DFT results

ferroelectric Al₂BaO₄, vacant O site (VO), Wyckoff position 6c at (0.18, 0.68, 0.74) by DD-RSH-CAM (remark: further charges may be stable) → (0/2+) defect level above the top of the valence band 4.73 eV, (0/2+) defect level below the bottom of the conduction band 3.31 eV
TmOI (space group P4/nmm), Tm self-interstitial (Tmᵢ) by r2SCAN+rVV10 with HSE06 band edges (remark: 4f levels left out) → (2+/3+) defect level above the top of the valence band 1.62 eV, (2+/3+) defect level below the bottom of the conduction band 2.66 eV, (+/2+) defect level above the top of the valence band 2.94 eV, (+/2+) defect level below the bottom of the conduction band 1.33 eV, (0/+) defect level above the top of the valence band 3.33 eV, donor ionization energy (0/+) 0.94 eV
BaSiP₂O₈ (space group C2/m), H at an interstitial site (Hᵢ) by r2SCAN with HSE06 band edges → (−/+) defect level above the top of the valence band 4.45 eV, (−/+) defect level below the bottom of the conduction band 2.95 eV
alpha-Al₂O₃, Cl–Zr defect pair (ClO–ZrAl) by HSE06 (remark: Cl_O–Zr_Al(-1) has rearranged away from the named sites; the host may rearrange around Cl_O–Zr_Al(-1)) → acceptor ionization energy (−/0) 7.36 eV, (−/0) defect level below the bottom of the conduction band 0.75 eV
B1 MgO, B–vacancy defect pair (BMg–VMg) by HSE06 → (+/2+) defect level above the top of the valence band 0.03 eV, (+/2+) defect level below the bottom of the conduction band 6.51 eV, (0/+) defect level above the top of the valence band 0.33 eV, donor ionization energy (0/+) 6.21 eV, acceptor ionization energy (−/0) 0.65 eV, (−/0) defect level below the bottom of the conduction band 5.89 eV
MgHg3S4 (space group P-43m), Li on Mg's site by DD-RSH-CAM (remark: further charges may be stable) → (−/+) defect level above the top of the valence band 0.73 eV, (−/+) defect level below the bottom of the conduction band 0.98 eV
hexagonal La2O3 (space group P-3m1), vacancy of La next to a vacancy of O by HSE06 (remark: the host may rearrange around v_La–v_O(+1)) → (−/+) defect level above the top of the valence band 1.35 eV, (−/+) defect level below the bottom of the conduction band 3.96 eV
w-AlN, C dopant on a N site (CN) by PBE0 (remark: C_N(+5) may not be converged; C_N(+4) may not be converged) → (4+/5+) defect level above the top of the valence band 0.48 eV
KCa₄B₃O₉ (space group Ama2), H at an interstitial site (Hᵢ) by r2SCAN with HSE06 band edges → (−/+) defect level above the top of the valence band 3.76 eV, (−/+) defect level below the bottom of the conduction band 2.73 eV
Al₂Ru₃Si₃ (space group P-1), vanadium dopant on a Ru site, lattice site 2i, frac. coords [0.04, 0.29, 0.42] by HSE06 → (3−/2−) defect level above the top of the valence band 0.27 eV, (3−/2−) defect level below the bottom of the conduction band 0.33 eV
SnK₄O₄ (space group P-1), F dopant on an O site (FO), lattice site 2i, frac. coords [0.03, 0.8, 0.88] by HSE06 → (−/+) defect level above the top of the valence band 3.26 eV, (−/+) defect level below the bottom of the conduction band 0.75 eV
InAgS₂ (space group Pna2₁), S on the In site (SIn) by HSE06 → (0/+) defect level above the top of the valence band 0.29 eV, donor ionization energy (0/+) 1.32 eV, acceptor ionization energy (−/0) 0.94 eV, (−/0) defect level below the bottom of the conduction band 0.67 eV